Calculated properties

When a Sc–H defect pair (Sc_Zr–H_i) in monoclinic ZrO2 (P2_1/c, monoclinic) (charge +1, spin 1/2, about C1 symmetry, nucleus: Zr with 7 O at 2.02 to 2.29 Å, 2.18 Å from the atom with the most spin) is calculated with r²SCAN on HSE06 geometries (remark: a lower, rearranged state exists), the ⁹¹Zr quadrupole coupling constant C_Q is 21.7 MHz and the spin-up minus spin-down electron count in the atom's Voronoi cell is -0.015 electrons.